Calculated properties

(001) surface of anatase TiO2, initially clean, following adsorption of 10.9 HCl nm⁻², 1.28 nm² cell / r2SCAN+rVV10 (remark: a rebuilt layer, which a real surface needn't reach; from a provisional projection; the starting surface has a lower form) / baseline mean ICOHP per surviving O–Ti back bond, prior to modification, surface O that goes on to bond 1 added H -4.83 eV / ICOHP_avg,after of retained O–Ti back bonds for surface O coordinated by 1 added H -3.68 eV
As-terminated In0.5Ga0.5As(001) capped with Al2O3, As atom (bonded to 1 H at 1.50 Å, 1 Al at 2.45 Å, 1 Ga at 2.52 Å and 1 In at 2.65 Å; bonded to the added H; 1.4 Å into the In0.5Ga0.5As from the interface) at a regular As-As bond with added 2 H (charge 0; 1.2 Å into the In0.5Ga0.5As from the interface) in a stack / r2SCAN ΔSCF on HSE06 geometries (remark: atoms' shifts narrowly missed their lab check; one small model of the interface; the alloy is an ordered stand-in; atoms move off their sites) / shift in the arsenic 3d core-electron binding energy from its mean inside the pristine In0.5Ga0.5As 0.37 eV
atomic F adsorbed on Ru/Si-terminated CsCl-type RuSi(110) precovered with 14.4 Si per nm², 0.97 nm² cell / rev-vdW-DF2 (remark: the surface itself rearranges) / net charge of the adsorbed species by Bader analysis -0.87 e / work function change upon adsorption, ΔΦ 0.41 eV / largest harmonic frequency of the adsorbed species 607 cm^-1
amorphous Ir45Ta55 with one added Si atom, relaxed from the largest voids, mean over sites / RPBE on r2SCAN geometries (remark: not checked against measurements; a learned potential made the glass) / solution energy with respect to elemental bulk Si -0.88 eV / solution energy at the saddle point of the lowest-barrier hop, relative to bulk Si 0.30 eV
ordered Hf0.5Zr0.5O2 in Pc, hafnium monovacancy, net spin 1 μB at charge -3 and 0 μB at charge -4 / r2SCAN (remark: one charge is never the lowest (negative U); the host also self-traps holes; such energies were too low in their lab check) / vertical emission energy for radiative hole capture at charge state -4 0.20 eV / E_opt (vertical), hole photoionization to the valence band from charge -3 2.55 eV
bond scission in Ru(PF3)5* to give Ru(PF3)4* and PF3* on Ru(0001) with a pre-existing NH adlayer of density 5.7 nm⁻², 1.59 nm² cell / r2SCAN+rVV10//rev-vdW-DF2 (remark: the same calculation in rev-vdW-DF2 missed its lab check on clean surfaces' barriers; only an estimate, as no saddle converged) / forward activation barrier from the adsorbed reactant 1.26 eV / transition-state energy relative to the gas-phase reactant 0.45 eV
GaN, zinc-vacancy pair (Zn_{Ga}–V_{Ga}), net spin 3 μB at charge -1 and 2 μB at charge -2 / HSE06 (remark: the spin is unsure; the pair isn't bound at some charges; such energies were too low in their lab check) / vertical emission energy for radiative electron capture at charge state -1 0.99 eV / vertical photoionization energy for electron emission from charge state -2 2.01 eV / vertical emission energy for radiative hole capture at charge state -2 1.20 eV / E_opt (vertical), hole photoionization to the valence band from charge -1 2.22 eV
interstitial H near the interface of pseudomorphic Ge on Si(001), 4.1 Å into the Si from interface 1, bonded to 2 Si at charge +1, bonded to 1 Si at charge -1 / r2SCAN (remark: one site in one model; its depth differs with its charge; the same calculation in HSE06 missed its lab check) / effective correlation energy U for defect charge q = 0 -0.15 eV
uncoated TiN(100) substrate, ordered monolayer of the phosphonic acid C6H6F9O3P (R-PO(OH)2 → RPO3H* + ½ H2, R = 1H,1H,2H,2H-perfluorohexyl), 2.8 molecules per nm², 1 per cell / rev-vdW-DF2 / number of gauche defects in the tails 0 per cell / mean molecule–substrate bond count 2 per molecule / average distance from the adsorbate's O to the surface Ti atoms it is bonded to 2.09 Å
amorphous tin zinc oxide (Sn:Zn = 1:1 in atomic ratio) with interstitial hydrogen, 155-atom sample no. 4 / HISS + transition-state theory with r2SCAN prefactors (remark: a learned potential made the glass; the activation energy is too high, to judge by measurements on In-Ga-Zn oxides) / log10 of the defect diffusion coefficient in cm²/s for charge state +1 at 100 °C -19.8 / log10 of the defect diffusion coefficient in cm²/s for charge state +1 at 200 °C -15.8 / log10 of the defect diffusion coefficient in cm²/s for charge state +1 at 300 °C -13.3 / log10 of the defect diffusion coefficient in cm²/s for charge state +1 at 400 °C -11.6
gas-phase protolysis Ni(CH2CHCH2)Cp + CH3C(O)OH → Ni(CH3C(O)O)Cp + CH3CHCH2 / PW6B95-D3(BJ)//ωB97X-D3(BJ) (remark: the same calculation in ωB97M-V missed its lab check on transition metals' reaction enthalpies) / reaction enthalpy ΔH_r (298 K) -55.0 kJ mol⁻¹
amorphous HfO2 with 6.7 F per nm², C atom (bonded to 2 H, C and Al, and to Hf of the surface) of intact adsorbed AlEt3, coverage 0.84 per nm² / HSE06 ΔSCF on r2SCAN+rVV10 geometries (remark: not checked against measurements; one small patch, and a learned potential made the glass; the surface is metastable, as it has a lower form) / ΔE_B(C 1s) with C bonded to 2 H, C and Al in gas-phase AlEt3 as zero -0.14 eV